Zr₂TaGe₆ [C222]
functional: PBEsol
remark: without LO-TO splitting
highest phonon wavenumber at q = 0 (without LO–TO splitting): 258 1/cm

Cr₃N [P6₃22]
functional: PET-OMat-S (machine-learned potential)
remark: without LO-TO splitting
highest phonon wavenumber at q = 0 (without LO–TO splitting): 645 1/cm

Cd₂HgS₂Te [P3m1]
functional: PET-MAD-S 1.6 (machine-learned potential)
remark: without LO-TO splitting
highest phonon wavenumber at q = 0 (without LO–TO splitting): 285 1/cm

NiLa₂N₂ [I4/mmm]
functional: MACE-MPA-0 (machine-learned potential)
remark: without LO-TO splitting
highest phonon wavenumber at q = 0 (without LO–TO splitting): 447 1/cm